Formula  Symmetry  System  Functional  Remark  Result  observed
InGa2AlAs4  P-4m2  neutral As vacancy (next to 2 Ga and 2 In), 64-atom cell  HSEsol  -  calculated widest gap near the Fermi level 0.715 eV; calculated gap between filled and empty levels 0.230 eV; net spin moment of the cell 1 μB; largest spin moment on one atom 0.094 μB  -
NiCuAl₄  P3m1  Si_Al center (next to 3 Ni), 1/16 substitution  PBEsol  -  density of states within about 0.4 eV of the Fermi level 0.374 states/eV per atom  -
NbSiC₂  P6₃mc  N_C center (next to 3 Nb and 1 Si), 1/16 substitution  r2SCAN+D3(BJ)-ATM  -  density of states within about 0.4 eV of the Fermi level 0.358 states/eV per atom  -
SnS2  I-42d  (110) surface, 12.2 Å film  HSE06@PBE  -  calculated band gap 2.58 eV  bulk SnS2 (CdI2 type, P-3m1): band gap 2.21 eV (indirect, optical absorption)
Ga₂AsBi(112̄0) slab  R3m  8.5 Å thick  PBEsol  -  ionization energy 4.45 eV  -
ordered SrCaSi₀.₅Ge₀.₅  Pmn2₁  -  PW91  -  calculated band gap 0.41 eV  -
W2CoPtP2  Pmn21  (100) surface, 7.9 Å film  MACE-MPA-0 (machine-learned potential)  -  surface energy 1.60 J/m2  -
Li₂O (lithium oxide)  Fm3̄m  -  PBEsol  -  static permittivity 7.5  static permittivity 6 (at 7-15 GHz, before irradiation, microwave cavity perturbation)
MoAsBr  -  Cl substituting for Br in a sheet, 1 in 12  LDA  doubtful  ionization energy 6.07 eV  -
HfSSe  P3m1  Zr substituting for Hf (site 4 of 5), 1 in 15  optB88-vdW  doubtful: it includes the strain energy of another functional's geometry  substitution energy -0.07 eV  -
KFe2As2  I4/mmm  -  PBE  -  volume 19.9 Å³/atom  -
Mg₂TiGeO₆  R3  -  rigid-ion Morse (force field)  -  shear modulus (Hill average) 89.41 GPa; Young's modulus (Hill average) 230.6 GPa; highest zone-centre vibration of the computed cell 818.1 cm⁻¹  -
BaZrAl₄SiGe₃  Pm  -  vdW-DF-C09  -  energy of formation -0.28 eV/atom  -
Ga2AlAsSb2  P21  Zn substituting for Ga (next to 4 Sb), 1 in 8  WC  doubtful: it includes the strain energy of another functional's geometry  substitution energy 0.66 eV  -
xenotime yttrium phosphate  -  neutral V_P center, cell size N_atoms = 36  LDA  -  net spin moment of the cell 5 μB; largest spin moment on one atom 1.332 μB  -
Au5Sn  R32  -  r2SCAN  doubtful  density of states within about 0.4 eV of the Fermi level 0.245 states/eV per atom  -
MgSn₄Se₃Te₂  Cm  -  SevenNet-0 (machine-learned potential)  -  highest zone-centre vibration of the computed cell 200.7 cm⁻¹  -
HfNi₄As₂  -  (001)-oriented slab, roughly 8 angstroms thick, using the ordered phase's crystallographic axes, outermost nickel atoms replaced by cobalt  r2SCAN+rVV10  -  net moment 0.54 μB/atom  -
TiGeO4  Cmmm  (010) surface, 9.6 Å film  LDA  -  electron affinity 7.00 eV  -
HfSn₂SSe₅  Cm  nanosheet, 1L nanosheet  rev-vdW-DF2  -  energy of formation -0.61 eV/atom  -
ordered Hg₀.₅Zn₀.₅Se₀.₅Te₀.₅  P3m1  -  PBEsol  -  lowest optical phonon at the zone centre (negative if imaginary) 28.20 cm⁻¹  -
ordered HgS₀.₅Se₀.₅(010) slab  Cm  10.6 Å thick  PBEsol  -  surface energy 0.17 J/m2  -
Y3In3Ga2N8  Cm  -  LDA  -  mean electron mass 0.17 m_e  -
Hf₃CN₂  I4/mmm  -  PBE  -  elastic constant C33 518.6 GPa; elastic constant C44 160.5 GPa; Poisson's ratio (Hill average) 0.212; longitudinal speed of sound in a polycrystal 6.108 km/s; transverse speed of sound in a polycrystal 3.691 km/s; elastic Debye temperature 529.9 K  -